First-principles data

Formula; Symmetry; Theory; Energy relative to the P-1 ordering [meV per atom]
S3 Se1 Sn2; Pm, No. 6; rev-vdW-DF2; 1.919